compound; space group; theory; result
Rb8Hg2In5VTe16; P-42m; r²SCAN+rVV10; "mass density 5.48 g/cm3; formation energy with respect to competing phases 38 meV/atom; atomization energy per atom 2.87 eV per atom"
alpha-PbO2-type tin(IV) oxide; Pbcn; r²SCAN, with faces that a learned potential relaxed and DFT didn't; energy of formation of a 5 nm nanocrystal based on surface slabs optimised with an ML potential instead of DFT -1.686 eV per atom
Ti2NbAu2B4; P-3; r²SCAN, quasi-harmonic to first order; "mean linear thermal expansion coefficient at 300 K from r2SCAN 8.9 ×10⁻⁶ K⁻¹; mean αL (r²SCAN, 300–1000 K) 10.2 ×10⁻⁶ K⁻¹; r2SCAN Grüneisen parameter γ at 300 K 2.00; αV BT (300 K, r²SCAN) 5.19 MPa/K"
(100) Tb5Ag2Sb surface; I4/mcm; r²SCAN+rVV10; electron work function 3.2 eV